DFT results

compound & system & method & remark & result \\
\hline
amorphous oxide with a metal composition of In:Ga:Zn = 2:1:3 & O atom (of a hydroxyl; neighbours Zn at 2.06 Å (which has 4 O), In at 2.28 Å (5 O), In at 2.38 Å (5 O); H at 0.981 Å; 0.98 Å from the defect) at interstitial H (charge +1; as a hydroxyl; nearest metals Zn at 2.4 Å, In at 2.7 Å, In at 2.7 Å, Zn at 2.9 Å and Zn at 3.0 Å), smeared by 1 eV, energy axis anchored to the peak position measured for ZnO & LAK with a full core hole on r2SCAN geometries & not checked against measurements; a learned potential made the glass & peak cross-section of the O K-edge absorption (1st of 2 peaks) 1.17 Mb; peak cross-section of the O K-edge absorption (2nd of 2 peaks) 1.19 Mb \\
a-InGaO (In:Ga = 2:1) & O atom (neighbours Ga at 1.97 Å (which has 6 O), In at 2.06 Å (5 O), In at 2.22 Å (6 O), Ga at 2.30 Å (5 O); 2.05 Å from the defect) at an O vacancy (charge +2; the missing O was bonded to 2 In and 1 Ga; nearest metals In at 2.2 Å, In at 2.2 Å, Ga at 2.9 Å, In at 3.1 Å and Ga at 3.2 Å), smeared by 1 eV, energy axis anchored to the peak position measured for ZnO & r2SCAN with half a core hole & not checked against measurements; a learned potential made the glass & peak cross-section of the O K-edge absorption (1st of 3 peaks) 0.98 Mb; peak cross-section of the O K-edge absorption (2nd of 3 peaks) 0.72 Mb; peak cross-section of the O K-edge absorption (3rd of 3 peaks) 0.91 Mb \\
amorphous oxide with a metal composition of In:Ga:Zn = 2:3:1 & O atom (neighbours Ga at 1.81 Å (which has 4 O), In at 2.11 Å (6 O), In at 2.15 Å (5 O)), sample 8, generated by quenching, no defect introduced, smeared by 1 eV, energy axis anchored to the peak position measured for ZnO & r2SCAN with a full core hole & not checked against measurements; a learned potential made the glass & peak cross-section of the O K-edge absorption (1st of 4 peaks) 1.21 Mb; peak cross-section of the O K-edge absorption (2nd of 4 peaks) 0.73 Mb; peak cross-section of the O K-edge absorption (3rd of 4 peaks) 0.55 Mb; peak cross-section of the O K-edge absorption (4th of 4 peaks) 0.29 Mb \\
a-InZnO (In:Zn = 5:1) & O atom (neighbours In at 2.09 Å (which has 5 O), In at 2.11 Å (5 O), In at 2.35 Å (6 O), In at 2.39 Å (6 O)), sample 2, generated by quenching, no defect introduced, smeared by 1 eV, energy axis anchored to the peak position measured for ZnO & LAK with a full core hole on r2SCAN geometries & not checked against measurements; a learned potential made the glass & peak cross-section of the O K-edge absorption (1st of 2 peaks) 1.23 Mb; peak cross-section of the O K-edge absorption (2nd of 2 peaks) 0.89 Mb \\